crystal & space group & functional & computed lowest direct bandgap [eV] \\
\hline
tetragonal Mg2GeSiN4 & I-42m & DFT-HSE06 & 3.93 \\